| formula | system | theory | remark | shortest bond length In-O [Å] | longest bond length In-O [Å] | bond length In-F (to the adsorbate) [Å] |
|---|---|---|---|---|---|---|
| In2O3(111) (bixbyite, clean surface) | surface In atom (bonded to 5 O, and to F of the adsorbate; 1.2 Å below the adsorbate-free surface's top heavy atom; one of 4 alike) beside reacted ClF3 (split into ClF2 (on In and O) and F (on In)), coverage 0.56 per nm² | r²SCAN+rVV10 | other products may be lower | 2.13 | 2.26 | 2.10 |